Computed values

| Compound | Space group | Theory | G [GPa] | E [GPa] |
|---|---|---|---|---|
| Nb$_9$Ga$_4$C$_8$ | R$\bar{3}$m, no. 166 | r²SCAN | 123 | 308 |